Compound, Case, Functional, Mean length of its O-Ni bonds to the surface (before the kick) [Å], Bader charge of the kicked O (before the kick) [e], Mean Bader charge of the Ni bonded to it (before the kick) [e]
bare NiO(100) slab, "recoil ejection of O from the surface, PKA: outermost O with 5 O–Ni bonds to the surface, direction: outward normal, cell: 1.38 nm², temperature: 0 K", r²SCAN, 2.07, -1.22, 1.21